Simulation summary

Crystal & Symmetry & System & Method & Remark & Result \\
\hline
amorphous indium-gallium oxide (1:5 In:Ga) & - & O vacancy (charge +1; the missing O was bonded to 4 Ga; nearest metals Ga at 1.9 Å, Ga at 2.1 Å, Ga at 2.4 Å, Ga at 2.4 Å and Ga at 3.2 Å) & r2SCAN & not checked against measurements; a learned potential made the glass; this form is never the stable one in HSE06 & standard deviation of the whole ESR pattern from In, Ga and H hyperfine splittings 104.1 mT; standard deviation of the whole ESR pattern from In, Ga and H hyperfine splittings (without the nucleus that adds most) 29.0 mT; participation ratio of the spin (as a share of a cell of about 180 atoms) 0.028 \\
AlN, layered hexagonal, buckling suppressed by constraint, Sc dopant on 27.1% of cation sites & - & clamped to the wurtzite phase's (0001) plane at 0% biaxial strain, one quasi-random Al35Sc13N48 cell & HSE06 on r²SCAN+rVV10 geometries & not checked against measurements & energy relative to the wurtzite film 271.6 meV per formula unit \\
trigonal Ni$_2$Al$_3$ & P$\bar{3}$m1, trigonal & C interstitial, most stable site, C next to 1 Ni and 4 Al, C taken from CH4 with release of H2 & RPBE on rescaled r²SCAN geometries & not checked against measurements & solution energy (without zero-point energy) 4.13 eV; solution energy (with zero-point energy from r2SCAN) 3.59 eV \\
clean RuAl(110) surface & - & N atom (bonded to 2 C and Hf) of intact adsorbed HfCp(NMe2)3, coverage 1.00 per nm² & PBEsol ΔSCF on r²SCAN+rVV10 geometries & its lab check passed, but had no case like this; partly dissociated, with a bond stretched by over 18%; at best metastable, as a reacted form is lower; the hole is probably overscreened in this small cell; a charge-transfer final state, so the main line may lie higher & core-level N 1s binding energy (from the Fermi level, calibrated to one measured line) 398.05 eV \\
Zn segregant at the Ti-terminated Ru(0001)/TiN(111) coincidence interface & - & most stable site, one solute atom per 1.01 nm², matched at 16:13 surface cells, rotated by 13.9°, TiN strained by 0.3% and 0.3% & r2SCAN & an idealized interface, with no sites tried inside the TiN & shortest Zn-Ti distance from the solute 2.51 Å; shortest Zn-Ru distance from the solute 2.54 Å; Bader charge of the Zn solute 0.03 e; Hirshfeld magnetic moment of the Zn solute 0.00 μB; Voronoi volume of the Zn solute 14.3 Å³ \\
a-InGaZnO$_4$ & - & O atom (bonded to 2 Ga and 1 Zn; to 1 In, 1 Ga and 1 Zn without the defect; 3.66 Å from the defect) at an O vacancy holding two H (charge 0; as one H on metal and a hydroxyl; the missing O was bonded to 3 In; nearest metals In at 2.0 Å, In at 2.1 Å, In at 2.3 Å, Zn at 3.0 Å and Zn at 3.2 Å) & r2SCAN & such values missed their lab check; a learned potential made the glass; it may ionize in a larger cell; includes a lasting rearrangement of the glass & quadrupole coupling C_Q of ¹⁷O 4.69 MHz; field-gradient asymmetry η 0.26 \\
Al/Co-terminated CoAl(110) with adsorbed CH$_3$NH & - & - & RPBE//rev-vdW-DF2 & the same calculation in rev-vdW-DF2 missed its lab check & formation energy (against CH4(g), NH3(g) and H2(g)) 1.15 eV \\
initially clean NiSi(010) (Pnma setting, b the shortest axis) after adsorption of 14.2 Br/nm² & - & 1.13 nm² cell & RPBE//r²SCAN+rVV10 & a rebuilt layer, which a real surface needn't reach; the starting surface has a lower form & work function 5.48 eV; change in work function from the unmodified surface 0.93 eV \\
H-transfer step from adsorbed CH$_3$C(CH)OH to the Mo(110) surface, CH$_3$C(CH)OH* → CH$_3$C(CH)O* + H* & - & - & optB88-vdW//rev-vdW-DF2 & not checked against measurements & reaction energy (each species adsorbed separately) -1.03 eV \\
clean (110) surface of tungsten & - & reaction C3H9Si* + H2O → C3H10Si + OH* at a full inhibitor layer of chlorotrimethylsilane (bound by SiMe3Cl → SiC3H9* + Cl*; 2.0 per nm²), 1.48 nm² cell & RPBE//r²SCAN+rVV10 & r2SCAN+rVV10 missed its lab check on layers' densities and losses & reaction energy (from the separated reactants to the separated products) -0.89 eV \\
perovskite-structured LaLuO$_3$ & - & (001) film at +3% biaxial strain, space group P21/m, pseudocubic axes a ≤ b, single domain at 0 K and fixed strain & PBEsol & not checked against measurements & permittivity between fields of ±1 MV/cm (normal to the film) 26.0; polarization induced by 1 MV/cm (normal to the film) 2.21 μC/cm²; energy density stored at 1 MV/cm (normal to the film) 1.11 J/cm³ \\
hafnon (HfSiO$_4$) & - & oxygen divacancy, in its lowest form at each charge & HSE06 & not checked against measurements & transition level above valence band (+2/+1) 3.40 eV; pressure coefficient of the transition level's height above the valence band (+2/+1) -19 meV/GPa; pressure coefficient of the transition level's depth below the conduction band (+2/+1) 44 meV/GPa \\
gas-phase ion-pair formation e⁻ + FeCpCl(CO) → FeCpCl⁻ + CO⁺ + e⁻ & - & - & PBE0-D3(BJ)//ωB97X-D3(BJ) & not checked against measurements; a ground state's spin is unsure & thermochemical threshold energy at 0 K 13.27 eV \\
gas-phase dissociative ionization e⁻ + AsCl2(NHtBu) → AsCl2⁺ + NHtBu + 2 e⁻ & - & - & ωB97M-V//ωB97X-D3(BJ) & not checked against measurements & thermochemical threshold energy at 0 K 11.42 eV \\
orthorhombic PtSi & Pnma, orthorhombic & unsupported (010) film with a thickness of 0.9 nm, made, 5 atomic layers, 300 K, current along [001] & r2SCAN & not checked against measurements & ballistic conductance per width 2.75 G₀/nm; ballistic conductance per cross-sectional area 0.236 ×10¹⁵ S/m²; ratio to the bulk's ballistic conductance per area 0.603; ratio to the bulk's conductivity (at the same constant relaxation time) 0.297 \\
Si-terminated HfSi(210) (lattice parameters b < c < a) covered with atomic hydrogen & - & 1.07 nm² cell & rev-vdW-DF2 & - & work function (0.9 per nm²) 4.39 eV; mean Bader charge per adsorbate (0.9 per nm²) -0.54 e; work function (3.7 per nm²) 4.44 eV; mean Bader charge per adsorbate (3.7 per nm²) -0.51 e; work function (5.6 per nm²) 4.45 eV; mean Bader charge per adsorbate (5.6 per nm²) -0.51 e \\
the gas-phase dissociation SbCl2(NHMe)⁺ → SbCl(NHMe)⁺ + Cl & - & - & ωB97M-V//ωB97X-D3(BJ) & not checked against measurements; the ion is at best metastable & dissociation energy at 0 K 1.89 eV \\
oxygen vacancy in amorphous Ga–Zn–O (Ga:Zn = 1:1) & - & 162-atom sample no. 7 & HSE06 (relaxed in HSE06) + transition-state theory with r²SCAN prefactors & a learned potential made the glass; not checked against measurements & log10 of the defect's diffusivity in cm²/s (charge +2, at 100 °C) -24.2; log10 of the defect's diffusivity in cm²/s (charge +2, at 200 °C) -19.2; log10 of the defect's diffusivity in cm²/s (charge +2, at 300 °C) -16.1; log10 of the defect's diffusivity in cm²/s (charge +2, at 400 °C) -13.9 \\
amorphous In-Ga-Zn-O (In:Ga:Zn = 10:1:1) & - & O atom (bonded to 4 In at 2.10 to 2.41 Å), defect-free, quenched sample 1 & HSE06 on r²SCAN geometries & such values missed their lab check; a learned potential made the glass & quadrupole coupling C_Q of ¹⁷O 2.80 MHz \\
amorphous Al2O3 with 7.2 OH per nm² & - & reaction O-H* + MoCl5 → O-MoCl4* + HCl at a full inhibitor layer of dichlorodimethylsilane (bound by SiMe2Cl2 + H* → SiC2H6Cl* + HCl; 3.6 per nm²), less one molecule per cell,, 1.11 nm² cell, gas at 10 Pa & transition-state theory on HSE06-D3(BJ)//r²SCAN+rVV10 & not checked against measurements; one patch of a glass that a learned potential made; the slab has a lower form; with estimated vibrations & Arrhenius activation energy of the reaction from the adsorbed state (400 °C) 1.10 eV; log10 of the rate constant of the reaction from the adsorbed state in s⁻¹ (400 °C) 3.5; log10 of the reverse rate constant in s⁻¹ (400 °C) 10.0; log10 of the reaction probability per collision (400 °C) -7.7 \\
N on O's site in amorphous In-Ga oxide (In:Ga = 1:1) & - & at an O site originally bonded to Ga at 1.89 Å, Ga at 1.92 Å, In at 2.16 Å, Ga at 2.20 Å & r2SCAN & a learned potential made the glass; not checked against measurements, and a related check on crystals missed; a single hole may be bound too weakly; one site in one model; includes a lasting rearrangement of the glass & effective correlation energy U -0.13 eV \\
one Co atom on free-standing monolayer 1H-WS2 with a vacancy of one W and three of its S neighbours (cut from the upper face) & - & - & rev-vdW-DF2 on r²SCAN+rVV10 geometries & the same calculation in r2SCAN+rVV10 missed its lab check & binding energy (at its deepest site, against the free atom, positive if bound) 5.56 eV; energy relative to the free atom (at the transition state for passing through) -5.58 eV; energy relative to an adatom on the pristine sheet (at its deepest site) -3.05 eV; energy relative to an adatom on the pristine sheet (at the transition state for passing through) -3.07 eV \\
amorphous Al2O3 on amorphous InGa3Zn2O8 & - & Al atom (bonded to 5 O at 1.75 to 2.18 Å; 0.1 Å into the amorphous InGa3Zn2O8 from the interface) in a stack & PBEsol ΔSCF on HSE06 geometries & atoms' shifts narrowly missed their lab check; one small model of the interface; the frozen core made Al's shifts 12% off in test molecules; includes this model's interface dipole & core-level Al 2p binding-energy shift (relative to the mean line inside the amorphous Al2O3) -0.48 eV; initial-state part of the Al 2p shift (relative to the mean line inside the amorphous Al2O3) -0.30 eV; final-state (screening) part of the Al 2p shift (relative to the mean line inside the amorphous Al2O3) -0.18 eV \\
SiFI3 on Co/Si-terminated CoSi(100) & - & - & rev-vdW-DF2 & - & shortest bond from adsorbate Si to surface Si 2.50 Å; shortest bond from adsorbate I to surface Co 2.53 Å; F-Si bond length within the adsorbate 1.62 Å; longest Si-I bond length within the adsorbate 2.94 Å \\
additional N atom in a-TiSi & - & mean over cells, without zero-point energy & RPBE on rescaled r²SCAN geometries & not checked against measurements; a site's energy may be too low, if the glass itself settled; a learned potential made the glass & solution energy at the most stable site (per atom, from N2 gas) -1.59 eV \\
tetragonal (P42/nmc) Hf0.5Zr0.5O2 with Co on 9.38% of the cation sites and compensating vacancies on 4.69% of the O sites & - & stress-free, one quasi-random Zr15Hf14Co3O61 cell & PBEsol & the same calculation in r2SCAN+rVV10 missed its lab check; the tetragonal cell is distorted, and is tetragonal only on average; the gap is narrow, which makes responses unsure & mean static permittivity (at fixed strain) 30.5; lowest principal static permittivity (at fixed strain) 23.3; middle principal static permittivity (at fixed strain) 30.3; highest principal static permittivity (at fixed strain) 38.0 \\
SnO2 (P42/mnm) with F on 3.12% of the O sites (1.7×10²¹ cm⁻³) & - & periodic array of neutral dopants, at the undoped r2SCAN lattice, no spin-orbit coupling & LAK on r²SCAN geometries & the same calculation in HSE06 missed its lab check & theoretical change in the band gap (undoped host with as many electrons in jellium) -0.004 eV; rise of the absorption edge (undoped host with as many electrons in jellium) 1.777 eV; optical effective mass (undoped host with as many electrons in jellium) 0.453 m_e; unscreened plasma energy (undoped host with as many electrons in jellium) 2.29 eV \\
bilayer of a-HfO$_2$ on top of a-InGa$_3$Zn$_2$O$_8$ & - & Ga atom (bonded to 4 O at 1.82 to 1.95 Å; 2.5 Å from the defect's centre; 5.1 Å into the amorphous InGa3Zn2O8 from the interface) at an O vacancy (charge +2; 4.1 Å into the amorphous InGa3Zn2O8 from the interface) in a stack & HSE06 ΔSCF & atoms' shifts narrowly missed their lab check; one small model of the interface; includes a wider rearrangement of the stack; atoms move off their sites & core-level Ga 2p binding-energy shift (relative to the same atom without the defect) 0.71 eV \\
free pair of neutral fluorine and krypton atoms & - & lowest electronic state found, positive if the Kr end is positive & scalar-relativistic r²SCAN & - & dipole moment (0.15 Å apart) 0.32 D; dipole moment (0.2 Å apart) 0.06 D; dipole moment (0.25 Å apart) -0.81 D; dipole moment (0.3 Å apart) -0.47 D; dipole moment (0.35 Å apart) 0.06 D; dipole moment (0.4 Å apart) 0.40 D \\
3C-SiC crystal (F-43m) with 1.8×10²¹ nitrogen atoms per cubic centimeter incorporated on 3.7% of its silicon sites & - & periodic array of neutral dopants, at the undoped r2SCAN lattice, site symmetry 3m, no spin-orbit coupling & r2SCAN & not checked against measurements; one dopant per cell can't show mixed charge states & number of free carriers per dopant in the host's bands 0.00 \\
4 atomic planes of cubic (rock-salt) TaC(001) sandwiched between two fcc Cu(111) electrodes & - & listed from the bottom up, matched at 9:5:9 surface cells, strained by up to 1.3%, each crystal's close-packed rows turned from the last one's by 16° then 16°, the two leads aligned & PBEsol + Landauer transport & the same calculation in r2SCAN missed its lab check on sharp joins of pure metals; an idealized interface & specific resistance 1.99 fΩ m²; mean electron reflection probability 68.9 %; Landauer conductance per area 0.3465 ×10¹⁵ S/m² \\
gaseous TaCl2(OH)⁺ & - & doublet, cation of: dichloro(hydroxo)tantalum & ωB97X-D3(BJ) & - & zero-point energy 0.422 eV; lowest harmonic wavenumber 42 cm-1; highest harmonic wavenumber 3855 cm-1 \\